Simulation summary

harmonic transition-state theory on optB88-vdW//rev-vdW-DF2 run on Ti(NH2)F* → Ti(NH)F* + H* on N/Ti-terminated TiN(100) (remark: the same calculation in rev-vdW-DF2 missed its lab check on barriers; the barrier may be too low, as DFT didn't follow the whole path) finished: log₁₀ of the forward rate constant kf (s⁻¹) at 200 °C = 5.1, log₁₀ of the forward rate constant kf (s⁻¹) at 300 °C = 6.5, log₁₀ of the forward rate constant kf (s⁻¹) at 400 °C = 7.4, log10 of the reverse rate coefficient in s⁻¹ per surface site at 300 °C, for unit coverages of the reacting species = 10.4
harmonic transition-state theory on optB88-vdW//rev-vdW-DF2 run on H2O* + Cl* → HCl* + OH* on Si-terminated NbSi2(10-12) (remark: the same calculation in rev-vdW-DF2 missed its lab check on barriers) finished: log10 of the forward rate constant in site⁻¹ s⁻¹ at 200 °C and unit coverages = 6.4, log10 of the forward rate constant in site⁻¹ s⁻¹ at 300 °C and unit coverages = 7.2, log10 of the forward rate constant in site⁻¹ s⁻¹ at 400 °C and unit coverages = 7.8, log10 of the reverse rate coefficient in s⁻¹ per surface site at 300 °C, for unit coverages of the reacting species = 9.4
harmonic transition-state theory on r2SCAN+rVV10//rev-vdW-DF2 run on loss of one H atom from adsorbed CH3CHCH2 to the Ni(111) surface, leaving CH3CHCH* and H* (remark: the same calculation in rev-vdW-DF2 missed its lab check on barriers) finished: log₁₀ of the forward rate constant kf (s⁻¹) at 200 °C = 8.2, log₁₀ of the forward rate constant kf (s⁻¹) at 300 °C = 9.1, log₁₀ of the forward rate constant kf (s⁻¹) at 400 °C = 9.7, log10 of the reverse rate coefficient in s⁻¹ per surface site at 300 °C, for unit coverages of the reacting species = 8.1, log10 of the probability of reaction per surface impingement from the gas at 300 °C = 0.0
harmonic transition-state theory on r2SCAN+rVV10//rev-vdW-DF2 run on the reaction TaBr5* + Si* → TaBr4* + SiBr* on Si-terminated TaSi2(10-12) (remark: the same calculation in rev-vdW-DF2 missed its lab check on barriers; the barrier may be far too high, as the path may not begin at the reactant's lowest pose) finished: log10 of the forward rate constant in site⁻¹ s⁻¹ at 200 °C and unit coverages = -0.7, log10 of the forward rate constant in site⁻¹ s⁻¹ at 300 °C and unit coverages = 1.7, log10 of the forward rate constant in site⁻¹ s⁻¹ at 400 °C and unit coverages = 3.3, log10 of the reverse rate coefficient in s⁻¹ per surface site at 300 °C, for unit coverages of the reacting species = -6.0
harmonic transition-state theory on RPBE//rev-vdW-DF2 run on the reaction Ir(MeCp)(chd)* + O* → Ir(chd)* + cyclo[C(CH3)(O)CHCHCHCH]* on Ir(211), chd: 1,3-cyclohexadiene (remark: the saddle is only one stage's, and another may be higher; a much lower path may exist; DFT didn't follow the whole path) finished: log10 of the forward rate constant in site⁻¹ s⁻¹ at 200 °C and unit coverages = -22.3, log10 of the forward rate constant in site⁻¹ s⁻¹ at 300 °C and unit coverages = -16.0, log10 of the forward rate constant in site⁻¹ s⁻¹ at 400 °C and unit coverages = -11.6, log10 of the reverse rate coefficient in s⁻¹ per surface site at 300 °C, for unit coverages of the reacting species = -21.0
harmonic transition-state theory on rev-vdW-DF2 run on surface reaction Al(CH3)3F(ads) + MoO2F(ads) → Al(CH3)2F(ads) + MoO2(CH3)F(ads) on Mo(110) (remark: this method missed its lab check on barriers; close to its periodic image, so may depend on the cell's size; only an estimate, as no saddle converged) finished: log10 of the forward rate constant in site⁻¹ s⁻¹ at 200 °C and unit coverages = 10.2, log10 of the forward rate constant in site⁻¹ s⁻¹ at 300 °C and unit coverages = 10.4, log10 of the forward rate constant in site⁻¹ s⁻¹ at 400 °C and unit coverages = 10.6
harmonic transition-state theory on r2SCAN+rVV10//rev-vdW-DF2 run on the reaction CH2NH* → CH2N* + H* on Mo/Si-terminated tetragonal MoSi2(110) (remark: the same calculation in rev-vdW-DF2 missed its lab check on barriers) finished: log₁₀ of the forward rate constant kf (s⁻¹) at 200 °C = -2.2, log₁₀ of the forward rate constant kf (s⁻¹) at 300 °C = 0.7, log₁₀ of the forward rate constant kf (s⁻¹) at 400 °C = 2.6, log10 of the reverse rate coefficient in s⁻¹ per surface site at 300 °C, for unit coverages of the reacting species = -0.5, log10 of the probability of reaction per surface impingement from the gas at 300 °C = 0.0
harmonic transition-state theory on rev-vdW-DF2 run on reaction Ru(CH3C(O)CHC(CH2)O)(acac)2* → Ru(acac)2* + CH3C(O)CHC(CH2)O* on Ru(0001), acac: acetylacetonate (remark: this method missed its lab check on barriers; close to its periodic image, so may depend on the cell's size; the barrier may be too low, as DFT didn't follow the whole path) finished: log₁₀ of the forward rate constant kf (s⁻¹) at 200 °C = 7.0, log₁₀ of the forward rate constant kf (s⁻¹) at 300 °C = 8.1, log₁₀ of the forward rate constant kf (s⁻¹) at 400 °C = 8.9, log10 of the reverse rate coefficient in s⁻¹ per surface site at 300 °C, for unit coverages of the reacting species = 4.4
harmonic transition-state theory on RPBE//rev-vdW-DF2 run on splitting of CH3CCH* into CH3C* and CH* on the Mo3Si(110) surface with silicon as the outermost layer finished: log₁₀ of the forward rate constant kf (s⁻¹) at 200 °C = 1.8, log₁₀ of the forward rate constant kf (s⁻¹) at 300 °C = 3.8, log₁₀ of the forward rate constant kf (s⁻¹) at 400 °C = 5.3, log10 of the reverse rate coefficient in s⁻¹ per surface site at 300 °C, for unit coverages of the reacting species = 7.3, log10 of the probability of reaction per surface impingement from the gas at 300 °C = -2.1
harmonic transition-state theory on RPBE//rev-vdW-DF2 run on dissociation of adsorbed NH3 into adsorbed NH2 and H on Cl-precovered Rh(111) (7.0 Cl atoms per nm²), simulation cell of 1.01 nm² in the surface plane finished: log₁₀ of the forward rate constant kf (s⁻¹) at 200 °C = -7.3, log₁₀ of the forward rate constant kf (s⁻¹) at 300 °C = -3.7, log₁₀ of the forward rate constant kf (s⁻¹) at 400 °C = -1.2, log10 of the reverse rate coefficient in s⁻¹ per surface site at 300 °C, for unit coverages of the reacting species = 5.6, log10(sr) at 300 °C, with sr the reactive sticking coefficient without blocking by the layer = -16.6
harmonic transition-state theory on rev-vdW-DF2 run on Cl loss from SiCl4* to give SiCl3* and Cl* on the Si-terminated (210) facet of TiSi (axis convention b < c < a) (remark: this method missed its lab check on barriers) finished: log₁₀ of the forward rate constant kf (s⁻¹) at 200 °C = 8.7, log₁₀ of the forward rate constant kf (s⁻¹) at 300 °C = 9.4, log₁₀ of the forward rate constant kf (s⁻¹) at 400 °C = 9.8, log10 of the reverse rate coefficient in s⁻¹ per surface site at 300 °C, for unit coverages of the reacting species = -6.1, log10 of the probability of reaction per surface impingement from the gas at 300 °C = -1.9
harmonic transition-state theory on optB88-vdW//rev-vdW-DF2 run on the reaction SiCl3F* → SiCl3* + F* on Si-terminated C54-TiSi2(111) (remark: the same calculation in rev-vdW-DF2 missed its lab check on barriers; DFT didn't follow the whole path) finished: log₁₀ of the forward rate constant kf (s⁻¹) at 200 °C = 3.9, log₁₀ of the forward rate constant kf (s⁻¹) at 300 °C = 5.3, log₁₀ of the forward rate constant kf (s⁻¹) at 400 °C = 6.3, log10 of the reverse rate coefficient in s⁻¹ per surface site at 300 °C, for unit coverages of the reacting species = 2.3, log10 of the probability of reaction per surface impingement from the gas at 300 °C = -7.0
harmonic transition-state theory on rev-vdW-DF2 run on CHCHCHC* → CCHCHC* + H* on the Al-terminated θ-CuAl2(001) surface (remark: this method missed its lab check on barriers) finished: log₁₀ of the forward rate constant kf (s⁻¹) at 200 °C = 0.9, log₁₀ of the forward rate constant kf (s⁻¹) at 300 °C = 3.1, log₁₀ of the forward rate constant kf (s⁻¹) at 400 °C = 4.7, log10 of the reverse rate coefficient in s⁻¹ per surface site at 300 °C, for unit coverages of the reacting species = 6.9
harmonic transition-state theory on rev-vdW-DF2 run on the reaction CH2NH2* → CH2NH* + H* on Si-terminated NiSi2(111) (remark: this method missed its lab check on barriers) finished: log₁₀ of the forward rate constant kf (s⁻¹) at 200 °C = 2.9, log₁₀ of the forward rate constant kf (s⁻¹) at 300 °C = 4.5, log₁₀ of the forward rate constant kf (s⁻¹) at 400 °C = 5.5, log10 of the reverse rate coefficient in s⁻¹ per surface site at 300 °C, for unit coverages of the reacting species = 5.3
harmonic transition-state theory on rev-vdW-DF2 run on the reaction acac* + O* → CH3C(O)CHC(CH2)O* + OH* on Cu(111), acac: acetylacetonate (remark: this method missed its lab check on barriers; a lower minimum lies just before the saddle) finished: log10 of the forward rate constant in site⁻¹ s⁻¹ at 200 °C and unit coverages = 7.9, log10 of the forward rate constant in site⁻¹ s⁻¹ at 300 °C and unit coverages = 8.5, log10 of the forward rate constant in site⁻¹ s⁻¹ at 400 °C and unit coverages = 9.0
harmonic transition-state theory on r2SCAN+rVV10//rev-vdW-DF2 run on the reaction CHOH* → CH* + OH* on N-terminated ε-TaN(10-11) (remark: the same calculation in rev-vdW-DF2 missed its lab check on barriers) finished: log₁₀ of the forward rate constant kf (s⁻¹) at 200 °C = 12.9, log₁₀ of the forward rate constant kf (s⁻¹) at 300 °C = 13.0, log₁₀ of the forward rate constant kf (s⁻¹) at 400 °C = 13.0, log10 of the reverse rate coefficient in s⁻¹ per surface site at 300 °C, for unit coverages of the reacting species = -9.6
harmonic transition-state theory on r2SCAN+rVV10//rev-vdW-DF2 run on surface step CNC(CH3)NC* + O* → CNC(CH2)NC* + OH* on the (0001) face of cobalt (remark: the same calculation in rev-vdW-DF2 missed its lab check on barriers) finished: log10 of the forward rate constant in site⁻¹ s⁻¹ at 200 °C and unit coverages = -0.3, log10 of the forward rate constant in site⁻¹ s⁻¹ at 300 °C and unit coverages = 1.8, log10 of the forward rate constant in site⁻¹ s⁻¹ at 400 °C and unit coverages = 3.2, log10 of the reverse rate coefficient in s⁻¹ per surface site at 300 °C, for unit coverages of the reacting species = 8.0
harmonic transition-state theory on optB88-vdW//rev-vdW-DF2 run on AlCl3* → AlCl2* + Cl* on the Al-terminated Al3Ti(110) surface (remark: the same calculation in rev-vdW-DF2 missed its lab check on barriers) finished: log₁₀ of the forward rate constant kf (s⁻¹) at 200 °C = 10.1, log₁₀ of the forward rate constant kf (s⁻¹) at 300 °C = 10.6, log₁₀ of the forward rate constant kf (s⁻¹) at 400 °C = 10.9, log10 of the reverse rate coefficient in s⁻¹ per surface site at 300 °C, for unit coverages of the reacting species = 11.9, log10 of the probability of reaction per surface impingement from the gas at 300 °C = 0.0
harmonic transition-state theory on rev-vdW-DF2 run on the reaction SiF3CH3* → CH3* + SiF3* on Ni-terminated δ-Ni2Si(100) (axes b < a < c) (remark: this method missed its lab check on barriers) finished: log₁₀ of the forward rate constant kf (s⁻¹) at 200 °C = 4.2, log₁₀ of the forward rate constant kf (s⁻¹) at 300 °C = 5.5, log₁₀ of the forward rate constant kf (s⁻¹) at 400 °C = 6.3, log10 of the reverse rate coefficient in s⁻¹ per surface site at 300 °C, for unit coverages of the reacting species = 4.6, log10 of the probability of reaction per surface impingement from the gas at 300 °C = -6.9
harmonic transition-state theory on optB88-vdW//rev-vdW-DF2 run on the reaction SiHF* → SiH* + F* on Ni/Si-terminated NiSi(111) (remark: the same calculation in rev-vdW-DF2 missed its lab check on barriers; the surface itself rearranges) finished: log₁₀ of the forward rate constant kf (s⁻¹) at 200 °C = 7.7, log₁₀ of the forward rate constant kf (s⁻¹) at 300 °C = 8.5, log₁₀ of the forward rate constant kf (s⁻¹) at 400 °C = 9.0, log10 of the reverse rate coefficient in s⁻¹ per surface site at 300 °C, for unit coverages of the reacting species = 1.8
harmonic transition-state theory on rev-vdW-DF2 run on the reaction SiBr4* → SiBr3* + Br* on Si-terminated tetragonal WSi2(112) (remark: this method missed its lab check on barriers) finished: log₁₀ of the forward rate constant kf (s⁻¹) at 200 °C = 10.4, log₁₀ of the forward rate constant kf (s⁻¹) at 300 °C = 10.9, log₁₀ of the forward rate constant kf (s⁻¹) at 400 °C = 11.2, log10 of the reverse rate coefficient in s⁻¹ per surface site at 300 °C, for unit coverages of the reacting species = -4.3, log10 of the probability of reaction per surface impingement from the gas at 300 °C = -1.5
harmonic transition-state theory on r2SCAN+rVV10//rev-vdW-DF2 run on RuF(a) → Ru(a) + F(a) dissociation step on the Al-terminated RuAl(100) facet (remark: the same calculation in rev-vdW-DF2 missed its lab check on barriers; an earlier saddle may be higher) finished: log₁₀ of the forward rate constant kf (s⁻¹) at 200 °C = 11.9, log₁₀ of the forward rate constant kf (s⁻¹) at 300 °C = 11.9, log₁₀ of the forward rate constant kf (s⁻¹) at 400 °C = 12.0, log10 of the reverse rate coefficient in s⁻¹ per surface site at 300 °C, for unit coverages of the reacting species = 5.6
harmonic transition-state theory on rev-vdW-DF2 run on dissociation of adsorbed CNH into adsorbed CN and an adsorbed H atom on Si-terminated PtSi(011) (axes b < a < c) (remark: this method missed its lab check on barriers; the saddle is mainly another motion than the bond's breaking) finished: log₁₀ of the forward rate constant kf (s⁻¹) at 200 °C = 9.9, log₁₀ of the forward rate constant kf (s⁻¹) at 300 °C = 10.2, log₁₀ of the forward rate constant kf (s⁻¹) at 400 °C = 10.5, log10 of the reverse rate coefficient in s⁻¹ per surface site at 300 °C, for unit coverages of the reacting species = 0.8
harmonic transition-state theory on optB88-vdW//rev-vdW-DF2 run on Mo(NH2)(HF)* → Mo(NH2)* + HF* on the Mo/N-terminated β-Mo2N(001) surface (remark: the same calculation in rev-vdW-DF2 missed its lab check on barriers; only an estimate, as no saddle converged) finished: log₁₀ of the forward rate constant kf (s⁻¹) at 200 °C = 9.8, log₁₀ of the forward rate constant kf (s⁻¹) at 300 °C = 10.4, log₁₀ of the forward rate constant kf (s⁻¹) at 400 °C = 10.8, log10 of the reverse rate coefficient in s⁻¹ per surface site at 300 °C, for unit coverages of the reacting species = 11.6